r2SCAN+U+rVV10 predicts that TlVSbI6 (P312) has an energy offset ΔE to the next same-spin valence band of 0.02 eV.
r2SCAN+U gives Y2NiRhO6 (C2/m) an energy offset ΔE to the next same-spin valence band of 0.02 eV.
r2SCAN+U gives Dy5V2O12 (P-1) an energy offset ΔE to the next same-spin valence band of 1.01 eV.
r2SCAN+U predicts that Pb2VO(PO4)2 (P2_1/c) has an energy offset ΔE to the next same-spin valence band of 0.00 eV.
r2SCAN+U gives LiVPO4 (Cmcm) an energy offset ΔE to the next same-spin valence band of 0.00 eV.
r2SCAN+U+rVV10 predicts that Cs2AgVCl6 (C2/m) has an energy offset ΔE to the next same-spin valence band of 0.00 eV.
r2SCAN+rVV10 gives Rb2Na2PuSe4 (C2/m) an energy offset ΔE to the next same-spin valence band of 0.04 eV.
DFT-r2SCAN predicts that BaIrSbO6 (P312) has an energy offset ΔE to the next same-spin valence band of 0.39 eV.
r2SCAN+U gives FeTaO4 (Cmmm) an energy offset ΔE to the next same-spin valence band of 0.03 eV.
DFT-r2SCAN gives Sr2ZnRhO6 (I4/m) an energy offset ΔE to the next same-spin valence band of 0.15 eV.
r2SCAN+U gives VSbO2Br (P21/m) an energy offset ΔE to the next same-spin valence band of 0.01 eV.
r2SCAN+U+rVV10 predicts that CsMnBr2Cl (P4/mmm) has an energy offset ΔE to the next same-spin valence band of 0.02 eV.
r2SCAN+U+rVV10 gives TlNiAsBr6 (P312) an energy offset ΔE to the next same-spin valence band of 0.16 eV.
DFT-r2SCAN gives Ac5Nb2O12 (C2/m) an energy offset ΔE to the next same-spin valence band of 2.23 eV.
DFT-r2SCAN predicts that Sr2RhIrO8 (P-1) has an energy offset ΔE to the next same-spin valence band of 0.22 eV.
r2SCAN+U predicts that Fr4Mn3F10 (I4/mmm) has an energy offset ΔE to the next same-spin valence band of 0.00 eV.
DFT-r2SCAN gives Ag2Cu2O3 (I4_1/amd) an energy offset ΔE to the next same-spin valence band of 0.00 eV.
r2SCAN+U predicts that Mn6(PO4)4·H2O (Cc) has an energy offset ΔE to the next same-spin valence band of 0.00 eV.
DFT-r2SCAN predicts that Na2Cu3(SeO3)4·4H2O (P2_1/c) has an energy offset ΔE to the next same-spin valence band of 0.00 eV.
DFT-r2SCAN predicts that Ag2CuMgCl6 (P1) has an energy offset ΔE to the next same-spin valence band of 0.01 eV.
r2SCAN+U predicts that Mg2MnSbO6 (P1) has an energy offset ΔE to the next same-spin valence band of 0.94 eV.
DFT-r2SCAN predicts that Ag2Cr3TaS8 (R-3m) has an energy offset ΔE to the next same-spin valence band of 0.20 eV.
r2SCAN+rVV10 predicts that Rb2LiNp2Se6 (C2/m) has an energy offset ΔE to the next same-spin valence band of 0.13 eV.
DFT-r2SCAN predicts that Cs5OsO6 (C2/m) has an energy offset ΔE to the next same-spin valence band of 1.60 eV.